{"formula": "TiCo₂Rh", "sg": "P4/mmm", "xc": "TM", "remark": "doubtful: it includes the strain energy of another functional's geometry", "ΔE_f [eV/atom]": -0.3}
{"formula": "Hf₂ZrScNb₄", "sg": "Cmm2", "case": "periodic 2/2 multilayer", "xc": "HSE06", "near-Fermi-level density of states (DOS, window half-width ≈ 0.4 eV) [states/eV per atom]": 1.100}
{"formula": "SrCaMg₄In₂O₂", "sg": "P4/mmm", "case": "periodic 1/1 multilayer", "xc": "r2SCAN", "ΔE_f [eV/atom]": -1.2}
{"formula": "SnPbMg₂Se₂Te₂", "sg": "P3m1", "case": "periodic 1/1 multilayer", "xc": "SG4", "ΔE_f [eV/atom]": -0.6}
{"formula": "Ti₂Ta₂NbWCo₂", "sg": "P4̄m2", "case": "periodic 1/1 multilayer", "xc": "HSE06", "V/N [A^3/atom]": 15}
{"formula": "EuCaMgPAs", "sg": "Cmc2₁", "xc": "MACE-MPA-0 (machine-learned potential)", "shear modulus (VRH average) [GPa]": 28.46, "VRH Young's modulus [GPa]": 70.99, "maximum zone-centre vibrational frequency of the computational cell [cm-1]": 303.1, "Poisson's ratio (Hill)": 0.247, "polycrystalline P-wave velocity [km s⁻¹]": 4.468, "transverse acoustic velocity v_T in polycrystalline form [km s⁻¹]": 2.589}
{"formula": "BaSrMg6Ag4", "sg": "Pmmm", "case": "1 + 1 superlattice", "xc": "r2SCAN", "near-Fermi-level density of states (DOS, window half-width ≈ 0.4 eV) [states/eV per atom]": 0.521}
{"formula": "Bi4Se2S", "sg": "R-3m", "xc": "GFN1-xTB (tight binding)", "V/N [A^3/atom]": 27}
{"formula": "Ta₆AlGa", "sg": "Amm2", "case": "periodic 1/1 multilayer", "xc": "r2SCAN", "theoretical bandgap [eV]": 0.0}
{"formula": "Ni₂MnFe", "sg": "Pmmm", "case": "periodic 3/3 multilayer", "xc": "PBEsol+DMFT", "theoretical bandgap [eV]": 0.0}
{"formula": "YGe₂", "sg": "C2/m", "xc": "PBEsol", "near-Fermi-level density of states (DOS, window half-width ≈ 0.4 eV) [states/eV per atom]": 0.408}
{"formula": "HfTiBr₃Cl₃", "sg": "P31m", "case": "periodic 1/1 multilayer", "xc": "LDA", "near-Fermi-level density of states (DOS, window half-width ≈ 0.4 eV) [states/eV per atom]": 0.525}
{"formula": "D019 WIr3", "sg": "P63/mmc", "xc": "rSCAN", "theoretical bandgap [eV]": 0.0}
{"formula": "Rb₂AgAuC₄", "sg": "P4̄m2", "case": "periodic 2/2 multilayer", "xc": "evGW0@r2SCAN", "theoretical bandgap [eV]": 4.2}
{"formula": "Mn₂PtNi₃", "sg": "P4/mmm", "xc": "PBEsol", "theoretical bandgap [eV]": 0.0}
{"formula": "TiHfCN", "sg": "C2/m", "xc": "HSE06", "remark": "doubtful: it includes the strain energy of another functional's geometry", "ΔE_f [eV/atom]": -1.4}